Computed values

Compound & Symmetry & Case & Theory & Remark & Energy of substitution [eV] \\
\hline
ordered ZnS0.5Te0.5 & R3m, #160 & Sb on the S site (SbS) (site 1 of 2), substituted fraction x = 1/8 & MACE-MPA-0 (machine-learned potential) & - & 1.8 \\
Ru3Sn7 & Im-3m, #229 & Al on the Sn site (AlSn) (7-fold site), substituted fraction x = 1/28 & HSE06 hybrid DFT & doubtful & -0.1 \\
Ge2NaPd3 & Imma, #74 & Ag on the Pd site (AgPd) (site 2 of 2), substituted fraction x = 1/18 & SevenNet-0 (machine-learned potential) & - & 1.0 \\
purple plague (Al2Au) & - & Pb on the Al site (PbAl), substituted fraction x = 1/16 & HSE06 hybrid DFT & doubtful: it includes the strain energy of another functional's geometry & 1.6 \\
Sn2Ge5 & Cm & B substituting for Ge (site 3 of 10), 1 in 30 & DFT (PBEsol) & - & 0.8 \\
ordered NaBr0.2I0.8 & I4/mmm, #139 & S on the I site (SI) (site 2 of 2), substituted fraction x = 1/12 & GAM & doubtful: it includes the strain energy of another functional's geometry & 2.4 \\
Ge2Ni2PdTi & P4mm, #99 & Ga on the Ge site (GaGe) (next to 4 Ni, 4 Pd and 1 Ti), substituted fraction x = 1/8 & PET-OMat-S (machine-learned potential) & - & 0.1 \\
Ba2O13Ti6 & C2/m, #12 & Lu on the Ti site (LuTi) (site 3 of 3), substituted fraction x = 1/12 & SOGGA11 & doubtful: it includes the strain energy of another functional's geometry & -0.7 \\